Calculated properties

Q: What does vdW-DF-cx give for MgZnF4 (I4_1md, tetragonal) (remark: doubtful: it includes the strain energy of another functional's geometry)?
A: The energy of mixing from MgF2 and ZnF2 in the P42/mnm structure is 1.435 meV/atom.